| compound | symmetry | theory | result |
|---|---|---|---|
| La6Cu5Au | Immm | r²SCAN | distance between the nearest lanthanum and copper atoms 3.12 Å; distance between the nearest lanthanum and gold atoms 3.21 Å |
| CaF2 | P4_2/mnm, No. 136 | r²SCAN | distance between the nearest calcium and fluorine atoms 2.25 Å |
| Al2RhTa | P4/mmm, No. 123 | r²SCAN | distance between the nearest rhodium and aluminum atoms 2.55 Å; distance between the nearest tantalum and aluminum atoms 2.85 Å |
| F6FrSe | R-3m, No. 166 | r²SCAN | distance between the nearest selenium and fluorine atoms 1.83 Å; distance between the nearest francium and fluorine atoms 3.20 Å |
| Ce3LaRb4Te8 | R-3m, No. 166 | r2SCAN+rVV10 | distance between the nearest cerium and tellurium atoms 3.22 Å; distance between the nearest lanthanum and tellurium atoms 3.24 Å; distance between the nearest rubidium and tellurium atoms 3.64 Å |
| AlPd5Sc | P4/mmm, No. 123 | r²SCAN | distance between the nearest palladium and aluminum atoms 2.49 Å; Pd–Pd nearest-neighbor distance 2.82 Å; distance between the nearest scandium and palladium atoms 2.82 Å |
| Ir2Mg3RhSn3 | P-62m, No. 189 | r²SCAN | distance between the nearest rhodium and tin atoms 2.70 Å; distance between the nearest iridium and tin atoms 2.71 Å; distance between the nearest magnesium and iridium atoms 2.86 Å |
| C2CsO6Y | C2/c, No. 15 | r²SCAN | distance between the nearest carbon and oxygen atoms 1.27 Å; distance between the nearest yttrium and oxygen atoms 2.31 Å; distance between the nearest cesium and oxygen atoms 2.98 Å |